Calculated properties

crystal, system, theory, remark, specific resistance added to the clean boundary's [fΩ m²], specific resistance [fΩ m²], mean electron reflection probability [%], Landauer conductance per area [×10¹⁵ S/m²]
bcc W Σ5 (310)[001] symmetrical tilt grain boundary containing Ag, "substituting for W, 3.15 solute atoms per nm²", PBEsol + Landauer transport, the same calculation in r2SCAN missed its lab check on pure metals' clean boundaries; may not be converged, 0.44, 1.47, 58.3, 0.3971
Ru substituting for Al at the Σ5 (310)[001] symmetric tilt grain boundary in θ-CuAl2, 1.1 solute atoms per nm², PBEsol + Landauer transport, the same calculation in r2SCAN missed its lab check on pure metals' clean boundaries; may include another fault beside the boundary; may not be converged, 0.224, 0.671, 39.1, 0.5826
Sn at the Σ9 (221)[1-10] symmetric tilt boundary in face-centred cubic Rh, "substituting for Rh, 2.31 solute atoms per nm²", PBEsol + Landauer transport, the same calculation in r2SCAN missed its lab check on pure metals' clean boundaries; may not be converged, 0.103, 0.510, 53.4, 1.047
(21-31) twin boundary in hcp ruthenium containing chlorine impurities, "substituting for Ru, 3.21 solute atoms per nm²", PBEsol + Landauer transport, the same calculation in r2SCAN missed its lab check on pure metals' clean boundaries; may not be converged, 0.176, 0.943, 58.7, 0.6223
Si at the grain boundary of a Σ5 (001) twist bicrystal of fcc Ir, "substituting for Ir, 1.35 solute atoms per nm²", PBEsol with spin–orbit coupling + Landauer transport, the same calculation in r2SCAN missed its lab check on pure metals' clean boundaries; may not be converged, 0.031, 0.643, 55.3, 0.8600
CsCl-type NiAl Σ3 (111)[1-10] symmetric tilt boundary with Mg replacing Ni, 3.52 solute atoms per nm², PBEsol + Landauer transport, the same calculation in r2SCAN missed its lab check on pure metals' clean boundaries; the solute changed the boundary's structure; may not be converged, 0.195, 0.875, 48.7, 0.5568
Zn substituting for Si at the (011) twin boundary in MnP-type NiSi, 1.51 solute atoms per nm², r²SCAN + Landauer transport, this method missed its lab check on pure metals' clean boundaries; the solute hardly binds there; the solute's site lies off the boundary plane; may not be converged, 0.44, 2.28, 56.2, 0.2464
Ta at the [1-10] Σ19 (331) symmetric tilt GB in fcc Cu, "substituting for Cu, 0.9 solute atoms per nm²", r²SCAN + Landauer transport, this method missed its lab check on pure metals' clean boundaries; may not be converged, 0.194, 0.448, 34.1, 0.7614
Zn at the Σ19 (116)[1-10] symmetric tilt grain boundary in bcc Mo, "substituting for Mo, 3.27 solute atoms per nm²", LAK + Landauer transport, the same calculation in r2SCAN missed its lab check on pure metals' clean boundaries; the solute changed the boundary's structure; may not be converged; the boundary changed form in its last relaxation, -0.078, 0.819, 49.5, 0.6040
Mn substituting for Si at the Σ3 (112)[1-10] symmetric tilt grain boundary in fluorite CoSi2, 2.89 solute atoms per nm², LDA + Landauer transport, the same calculation in r2SCAN missed its lab check on pure metals' clean boundaries; what a magnetic solute adds depends strongly on the functional; may not be converged, 0.42, 2.00, 62.1, 0.3105